Calculated properties

DFT (PBEsol) run on CsCl-type FeSi finished: elastic stiffness constant C44 = 107.5 GPa, polycrystalline Poisson's ratio ν (Hill average) = 0.294, polycrystalline longitudinal elastic wave velocity vl = 7.898 km/s, polycrystalline shear wave velocity = 4.263 km/s, Debye temperature from elastic constants = 653.2 K; vs measured: FeSi (phase not stated): Debye temperature 680 K (from elastic constants, calculated from measured elastic constants)